| Formula | Case | Functional | Remark | Result |
|---|---|---|---|---|
| bare α-Al2O3(0001) | C atom (bonded to 2 H, C and Al, and to Al of the surface) of intact adsorbed AlEt3, coverage 0.73 per nm² | PBEsol ΔSCF on r2SCAN+rVV10 geometries | not checked against measurements; at best metastable, as a reacted form is lower | core-level C 1s binding-energy shift (relative to C bonded to 2 H, C and Al in gaseous AlEt3) -0.24 eV |
| adsorbate-free Cu (111) facet | C atom (bonded to 3 H and C; 2.9 Å above the adsorbate-free surface's top heavy atom) of intact adsorbed AlEt3, adsorption density 1.14 nm⁻² | r2SCAN ΔSCF on r2SCAN+rVV10 geometries | not checked against measurements | core-level C 1s binding-energy shift (relative to C bonded to 3 H and C in gaseous AlEt3, after adding the adsorbate-free surface's work function) -1.22 eV; initial-state part of the C 1s shift (relative to C bonded to 3 H and C in gaseous AlEt3, after adding the adsorbate-free surface's work function) 1.12 eV; final-state (screening) part of the C 1s shift (relative to C bonded to 3 H and C in gaseous AlEt3, after adding the adsorbate-free surface's work function) -2.34 eV |